Computed values

According to r2SCAN, Ag<sub>5</sub>F<sub>7</sub> (P-1) has a compression modulus of 65 GPa.
At the r2SCAN level, Zr12ZnIn3 (P4/mmm) shows a ratio of absorption cross-section to particle volume for a small sphere suspended in water at wavelengths of 400 to 700 nm of 15 μm²/μm³ and a ratio of absorption cross-section to particle volume for a small sphere suspended in water at wavelengths of 700 to 1350 nm of 4.3 μm²/μm³.
At the r²SCAN+rVV10 level, Sr<sub>2</sub>PaScBi<sub>4</sub> (P2/m) shows an effective mass of electrons at an angle of 4° to [101] of 0.88 mₑ, an electron m* (∥ b) of 0.95 mₑ and an effective mass of electrons at an angle of 7° to [10−1] of 3.6 mₑ.
According to r2SCAN, BaSrZnN<sub>2</sub> (I4mm) has an E(VB) − E(VB−1) of 0.00 eV.